Computed values

Q: What does HSE06 hybrid DFT give for CaBeS2 (space group I-42d)?
A: The computed band gap is 3.8 eV.

Task: estimate the HSE06 hybrid DFT result for Na3GaSe3 (space group P21/c).
Answer: computed band gap 3.2 eV

Task: estimate the r²SCAN0 result for Ag8Bi7IrF32 (space group C2/m) (no spin).
Answer: cell volume per atom 15 A^3/atom

Q: What does PBEsol against the same mixture relaxed again give for Ca3Bi2Te6 (space group R-3m) (compare: mixture)?
A: The PBEsol decomposition energy ΔE_decomp (compound minus competing-phase mixture) is 13 meV atom⁻¹.

Task: estimate the r²SCAN+D4 result for CdSiAsP (space group I212121).
Answer: bulk modulus B 77 GPa

Task: estimate the r2SCAN meta-GGA result for the YPd5Ga2 (116) surface (space group I4/mmm).
Answer: γ_surf 1.4 J/m^2

Task: estimate the r2SCAN meta-GGA result for the YMgAg (20-21) surface (space group P-62m).
Answer: γ_surf 1.1 J/m^2

Q: What does r2SCAN meta-GGA give for Au2HfAl (space group Fm-3m)?
A: The net magnetization is 0.0 Bohr magnetons per atom.

Q: What does r²SCAN+rVV10 give for Sc4TiN4 (space group I4/m)?
A: The cell volume per atom is 12 A^3/atom.

Q: What does r2SCAN meta-GGA give for a neutral Te vacancy in Ag2CuSbTe4 (space group I-42m) (Te-rich)?
A: The defect formation enthalpy ΔHf is 0.5 eV.

Task: estimate the r2SCAN meta-GGA result for K3NpO4(O2) (space group P21/c).
Answer: elongation ratio of the Wulff shape 1.13, Wulff shape flatness 1.12, fractional area of the dominant set of symmetry-equivalent faces on the Wulff polyhedron 52 %, surface energy weighted by Wulff facet area fractions 0.381 J/m^2, E_f of a 5 nm nanoparticle -2.092 eV/atom and sphericity of the Wulff shape 0.85

Q: What does HSE06 with spin-orbit coupling where it matters, over all directions give for GaV3O9 (space group P21/m)?
A: The effective mass of electrons is 1.20 m_e.